crystal, symmetry, case, theory, V/N [Å^3/atom]
RhCo, R-3m, +1.6% uniaxial strain along [0001], PBEsol, 12.3